{"compound": "adsorbate-free Rh (111) facet", "system": "surface Rh atom (bonded to H and 9 Rh; 0.1 Å above the adsorbate-free surface's top heavy atom; one of 2 alike) beside the adsorbed product of the step C5H5* → C5H4* + H* (earlier: Cp is adsorbed alone), coverage 1.01 per nm²", "method": "r2SCAN ΔSCF on r2SCAN+rVV10 geometries", "remark": "its lab check passed, but had no case like this; the product may have lower forms", "BE(Rh 3d5/2) relative to the Fermi edge with single-line experimental calibration [eV]": 306.79, "Rh 3d5/2 BE shift from the substrate signal [eV]": -0.43, "initial-state term of ΔE_B(Rh 3d5/2) relative to the substrate line [eV]": -0.48, "relaxation contribution to the Rh 3d5/2 chemical shift with respect to the substrate peak [eV]": 0.05}